Computed values

gas-phase formation of WH2F4 and BH2F from WHF5 and BH3 via ligand exchange by PBE0-D3(BJ)//ωB97X-D3(BJ) (remark: not checked against measurements) => enthalpy change from reactants to products at 298 K -63.6 kJ/mol
gas-phase formation of WH4Cl2 and AlH2Cl from WH3Cl3 and AlH3 via ligand exchange by CCSD(T)//ωB97X-D3(BJ) (remark: not checked against measurements) => enthalpy change from reactants to products at 298 K -57.1 kJ/mol
the gas-phase oxidative addition RhH(PF3)3 + HCl → RhH2Cl(PF3)3 by PBE0-D3(BJ)//ωB97X-D3(BJ) (remark: the same calculation in ωB97M-V missed its lab check on transition metals' reaction enthalpies) => enthalpy change from reactants to products at 298 K -60.5 kJ/mol
gas-phase reaction Hf(NH2)2F2 + NH3 → Hf(NH2)3F + HF by PBE0-D3(BJ)//ωB97X-D3(BJ) (remark: the same calculation in ωB97M-V missed its lab check on transition metals' reaction enthalpies) => enthalpy change from reactants to products at 298 K 112.0 kJ/mol
gas-phase ligand exchange CpNi(allyl) + SiCl(CH3)3 → CpNiCl + Si(CH2CHCH2)(CH3)3 by PBE0-D3(BJ)//ωB97X-D3(BJ) (remark: not checked against measurements) => enthalpy change from reactants to products at 298 K 31.4 kJ/mol
gas-phase protolysis Pt(CH3)2CpF + HF → Pt(CH3)CpF2 + CH4 by r2SCAN-D4//ωB97X-D3(BJ) (remark: the same calculation in ωB97M-V missed its lab check on transition metals' reaction enthalpies) => enthalpy change from reactants to products at 298 K 12.6 kJ/mol
gas-phase reaction Ta(CH3O)2(OH)3 + H2O → Ta(CH3O)(OH)4 + CH3OH by PBE0-D3(BJ)//ωB97X-D3(BJ) (remark: the same calculation in ωB97M-V missed its lab check on transition metals' reaction enthalpies) => enthalpy change from reactants to products at 298 K 15.1 kJ/mol
gas-phase formation of W(CH3)F5 and Ga(CH3)2F from WF6 and Ga(CH3)3 via ligand exchange by PW6B95-D3(BJ)//ωB97X-D3(BJ) (remark: not checked against measurements) => enthalpy change from reactants to products at 298 K 37.4 kJ/mol
the gas-phase reaction Mo(CO)5 + Si(NH2)(OSiH3)3 → MoH(NHSi(OSiH3)3)(CO)5, second reactant: a molecular model of an amino group on oxide; surface modeled: silicon oxynitride by ωB97M-V//ωB97X-D3(BJ) (remark: not checked against measurements; the pair has a much lower bound form, so the molecule may stay on the site instead; the path may end in a higher isomer of the product) => enthalpy change from reactants to products at 298 K 1.4 kJ/mol, molar Gibbs energy change on reaction at 100 °C and a pressure of 1 bar 78.2 kJ/mol, molar Gibbs energy change on reaction at 200 °C and a pressure of 1 bar 99.5 kJ/mol, molar Gibbs energy change on reaction at 300 °C and a pressure of 1 bar 120.6 kJ/mol, molar Gibbs energy change on reaction at 400 °C and a pressure of 1 bar 141.5 kJ/mol
gas-phase formation of GaH2F and BH2F from GaHF2 and BH3 via ligand exchange by ωB97M-V//ωB97X-D3(BJ) (remark: not checked against measurements) => enthalpy change from reactants to products at 298 K -63.1 kJ/mol, molar Gibbs energy change on reaction at 100 °C and a pressure of 1 bar -66.7 kJ/mol, molar Gibbs energy change on reaction at 200 °C and a pressure of 1 bar -67.4 kJ/mol, molar Gibbs energy change on reaction at 300 °C and a pressure of 1 bar -68.2 kJ/mol, molar Gibbs energy change on reaction at 400 °C and a pressure of 1 bar -68.8 kJ/mol
gas-phase formation of B(CH2CH3)3 and Zn(C2H5)Br from BBr(CH2CH3)2 and Zn(C2H5)2 via ligand exchange by PW6B95-D3(BJ)//ωB97X-D3(BJ) (remark: not checked against measurements) => enthalpy change from reactants to products at 298 K -97.3 kJ/mol
the gas-phase protolysis WBr5 + HCOOH → W(HCOO)Br4 + HBr by PW6B95-D3(BJ)//ωB97X-D3(BJ) (ωB97X-V for some structures) (remark: the same calculation in ωB97M-V missed its lab check on transition metals' reaction enthalpies; strong spin-orbit coupling is left out) => enthalpy change from reactants to products at 298 K -8.3 kJ/mol
gas-phase ligand exchange between TaBr5 and Al(N(CH3)2)3 to form Ta(N(CH3)2)Br4 and Al(N(CH3)2)2Br by r2SCAN-D4//ωB97X-D3(BJ) (remark: not checked against measurements) => enthalpy change from reactants to products at 298 K -77.8 kJ/mol
gas-phase formation of PtH(CH2CHCH2) and AlH2(CH2CHCH2) from Pt(CH2CHCH2)2 and AlH3 via ligand exchange by PW6B95-D3(BJ)//ωB97X-D3(BJ) (remark: not checked against measurements) => enthalpy change from reactants to products at 298 K 76.2 kJ/mol
formation of Pt(GeH2Cl)Cl(CO)2 from PtCl2(CO)2 and GeH2 via gas-phase insertion by r2SCAN-D4//ωB97X-D3(BJ) (remark: the same calculation in ωB97M-V missed its lab check on transition metals' reaction enthalpies) => enthalpy change from reactants to products at 298 K -272.1 kJ/mol
gas-phase formation of BCl(CH3)2 and Al(CH3)2Cl from BCl2CH3 and Al(CH3)3 via ligand exchange by ωB97M-V//ωB97X-D3(BJ) (remark: not checked against measurements) => enthalpy change from reactants to products at 298 K -96.9 kJ/mol, molar Gibbs energy change on reaction at 100 °C and a pressure of 1 bar -100.2 kJ/mol, molar Gibbs energy change on reaction at 200 °C and a pressure of 1 bar -101.3 kJ/mol, molar Gibbs energy change on reaction at 300 °C and a pressure of 1 bar -102.2 kJ/mol, molar Gibbs energy change on reaction at 400 °C and a pressure of 1 bar -103.2 kJ/mol
gas-phase abstraction Mo(PhEt)2 + OH → Mo(cyclo[C(CH2CH2)CHCHCHCHCH])(PhEt) + H2O, PhEt: ethylbenzene by r2SCAN-D4//ωB97X-D3(BJ) (remark: the same calculation in ωB97M-V missed its lab check on transition metals' reaction enthalpies) => enthalpy change from reactants to products at 298 K -75.4 kJ/mol
formation of Ni(SiCl3)Cl from NiCl2 and SiCl2 via gas-phase insertion by PW6B95-D3(BJ)//ωB97X-D3(BJ) (remark: the same calculation in ωB97M-V missed its lab check on transition metals' reaction enthalpies; an atom bridges the metal and another atom in the product) => enthalpy change from reactants to products at 298 K -134.0 kJ/mol
gas-phase reaction GeH2I2 + HI → GeHI3 + H2 by PW6B95-D3(BJ)//ωB97X-D3(BJ) => enthalpy change from reactants to products at 298 K -68.5 kJ/mol
gas-phase formation of RhH3F3 and SiH3F from RhH2F4 and SiH4 via ligand exchange by CCSD(T)//ωB97X-D3(BJ) (remark: not checked against measurements; a species has a lower, rearranged form; a species is a high-lying quartet, not what would really form) => enthalpy change from reactants to products at 298 K -273.3 kJ/mol
gas-phase ligand exchange Zr(N(CH3)2)4 + Zn(C2H5)2 → Zr(N(CH3)2)3(C2H5) + Zn(N(CH3)2)(C2H5) by PBE0-D3(BJ)//ωB97X-D3(BJ) (remark: not checked against measurements) => enthalpy change from reactants to products at 298 K 71.5 kJ/mol
the gas-phase silylation SiH2I2 + SiHCl3 → SiH2ISiCl3 + HI by ωB97M-V//ωB97X-D3(BJ) (remark: not checked against measurements) => enthalpy change from reactants to products at 298 K 75.2 kJ/mol, molar Gibbs energy change on reaction at 100 °C and a pressure of 1 bar 80.0 kJ/mol, molar Gibbs energy change on reaction at 200 °C and a pressure of 1 bar 81.8 kJ/mol, molar Gibbs energy change on reaction at 300 °C and a pressure of 1 bar 83.7 kJ/mol, molar Gibbs energy change on reaction at 400 °C and a pressure of 1 bar 85.5 kJ/mol
gas-phase formation of BHBr2 and SiHBrCl2 from BBr3 and SiH2Cl2 via ligand exchange by PBE0-D3(BJ)//ωB97X-D3(BJ) (remark: not checked against measurements) => enthalpy change from reactants to products at 298 K -24.0 kJ/mol
the gas-phase protolysis MoO2Cl2 + CH3C(O)OH → MoO2(CH3C(O)O)Cl + HCl by PBE0-D3(BJ)//ωB97X-D3(BJ) (remark: the same calculation in ωB97M-V missed its lab check on transition metals' reaction enthalpies) => enthalpy change from reactants to products at 298 K 13.2 kJ/mol
gas-phase protolysis TaH2Cp2Cl + HCl → TaHCp2Cl2 + H2 by PBE0-D3(BJ)//ωB97X-D3(BJ) (remark: the same calculation in ωB97M-V missed its lab check on transition metals' reaction enthalpies) => enthalpy change from reactants to products at 298 K -73.8 kJ/mol
gas-phase reaction GeCl4 + HN(CH3)2 → GeCl3N(CH3)2 + HCl by CCSD(T)//ωB97X-D3(BJ) => enthalpy change from reactants to products at 298 K 20.1 kJ/mol
gas-phase ligand exchange Co(acac)2 + SiH(CH3)3 → CoH(acac) + Si(CH3)3(OC(CH3)(CHC(CH3)(O))), acac: acetylacetonate by PBE0-D3(BJ)//ωB97X-D3(BJ) (remark: not checked against measurements) => enthalpy change from reactants to products at 298 K 139.7 kJ/mol
gas-phase protolysis Ir(CH2CHCHCH2)Cp + HCOOH → Ir(CH2CHCHCH2)(HCOO) + CpH by ωB97M-V//ωB97X-D3(BJ) (remark: this method missed its lab check on transition metals' reaction enthalpies) => enthalpy change from reactants to products at 298 K 123.1 kJ/mol, molar Gibbs energy change on reaction at 100 °C and a pressure of 1 bar 117.4 kJ/mol, molar Gibbs energy change on reaction at 200 °C and a pressure of 1 bar 115.9 kJ/mol, molar Gibbs energy change on reaction at 300 °C and a pressure of 1 bar 114.5 kJ/mol, molar Gibbs energy change on reaction at 400 °C and a pressure of 1 bar 113.1 kJ/mol
gas-phase ligand exchange TaH3Cp2 + AlCl3 → TaH2Cp2Cl + AlHCl2 by ωB97M-V//ωB97X-D3(BJ) (remark: not checked against measurements) => enthalpy change from reactants to products at 298 K 59.3 kJ/mol, molar Gibbs energy change on reaction at 100 °C and a pressure of 1 bar 55.1 kJ/mol, molar Gibbs energy change on reaction at 200 °C and a pressure of 1 bar 54.0 kJ/mol, molar Gibbs energy change on reaction at 300 °C and a pressure of 1 bar 52.9 kJ/mol, molar Gibbs energy change on reaction at 400 °C and a pressure of 1 bar 51.8 kJ/mol
the gas-phase abstraction Cu(P(CH3)3)(acac) + OH → Cu(P(CH2)(CH3)2)(acac) + H2O, acac: acetylacetonate by PW6B95-D3(BJ)//ωB97X-D3(BJ) (remark: the same calculation in ωB97M-V missed its lab check on transition metals' reaction enthalpies) => enthalpy change from reactants to products at 298 K -83.2 kJ/mol
gas-phase formation of ScBr2Cl and SiBr(CH3)3 from ScBr3 and SiCl(CH3)3 via ligand exchange by PBE0-D3(BJ)//ωB97X-D3(BJ) (remark: not checked against measurements) => enthalpy change from reactants to products at 298 K 3.7 kJ/mol
the gas-phase protolysis WH2Cp2 + HN(CH3)2 → WH(N(CH3)2)Cp2 + H2 by PW6B95-D3(BJ)//ωB97X-D3(BJ) (remark: the same calculation in ωB97M-V missed its lab check on transition metals' reaction enthalpies) => enthalpy change from reactants to products at 298 K 35.9 kJ/mol